r2SCAN molecular dynamics run on clean Si(100)-p(2×2) with buckled dimers, recoil ejection of Si from the surface, topmost Si, 3-fold coordinated to Si atoms of the surface, recoiling along the outward normal with an initial 8.431 eV, lateral cell area 1.18 nm², 0 K, single MD trajectory finished: ΔE_pot(t = 76.47 fs) = 6.35 eV, ΔE_pot(t = 93.85 fs) = 6.64 eV, ΔE_pot(t = 112.26 fs) = 6.86 eV
r2SCAN molecular dynamics run on bare Pt(111), one impact of a neutral 6.8 eV Xe atom, incident at 45° from the normal, on a line that passes 1.40 Å from Pt at the top and 1.12 Å from Pt at the top, slab at 0 K, depths below the host's highest atom, negative above it (remark: one trajectory, not a mean) finished: ΔE_pot(t = 128.4 fs) = 2.73 eV, ΔE_pot(t = 134.2 fs) = 2.69 eV, ΔE_pot(t = 191.9 fs) = 1.92 eV, ΔE_pot(t = 246.3 fs) = 1.93 eV, ΔE_pot(t = 300.4 fs) = 1.66 eV, ΔE_pot(t = 354.9 fs) = 0.96 eV
r2SCAN molecular dynamics run on clean (100)-oriented tungsten surface, one impact of a neutral 15 eV He atom, incidence along the surface normal, impact parameter 0.93 Å with respect to first-layer W and 1.44 Å with respect to W at 1.5 Å depth, surface temperature 0 K, depth counted downward from the top host atom (remark: one trajectory, not a mean) finished: ΔE_pot(t = 0.5 fs) = 0.03 eV, ΔE_pot(t = 2.9 fs) = 0.10 eV, ΔE_pot(t = 5.3 fs) = 0.28 eV, ΔE_pot(t = 7.8 fs) = 1.08 eV, ΔE_pot(t = 10.5 fs) = 6.79 eV, ΔE_pot(t = 13.6 fs) = 3.62 eV